crystal & symmetry & system & method & remark & result \\
\hline
the gas-phase reaction Hf(iBu)(OMe)3 → Hf(OMe)3 + iBu & - & - & a collision-limit estimate on r2SCAN-D4//PBE0-D3(BJ) & not checked against measurements & upper bound on log10(k∞/s⁻¹) at 200 °C -10.1; upper bound on log10(k∞/s⁻¹) at 300 °C -4.6; upper bound on log10(k∞/s⁻¹) at 400 °C -0.8 \\
the reaction Mo(C6H6)* → Mo(cyclo[CCHCHCHCHCH])* + H* on Si-terminated Mo5Si3(110) & - & - & rev-vdW-DF2 & - & transition-state C–H bond length for the bond being broken 1.54 Å; rigid-slab imaginary frequency at the first-order saddle point, given as a positive number 966 cm⁻¹; net adsorbate charge at the transition state from Bader analysis -0.08 e; ΔE_ZPE‡ for the forward reaction -0.17 eV \\
RuTi & Pm-3m, #221 & bound N–vacancy pair, with the vacancy on the Ti site, & PBEsol on rescaled r2SCAN geometries & not checked against measurements & log10 of the vacancy concentration per host atom required to trap 50% of the N at 100 °C -6.7; log10 of the vacancy concentration per host atom required to trap 50% of the N at 400 °C -4.2; log10 of the vacancy concentration per host atom required to trap 50% of the N at 800 °C -3.0 \\
CH3CH2CH2* → CH3CH2CH* + H* on θ-CuAl2(101) (Al/Cu-terminated) & - & - & rev-vdW-DF2 & not checked against measurements & ΔE_r (each adsorbed species calculated separately) 0.54 eV \\